First-principles data

Task: estimate the r2SCAN meta-GGA result for Cd substituting for Al (5-fold site) in La2Pd4InAl3 (C222) (1 in 9).
Answer: substitution energy 0.86 eV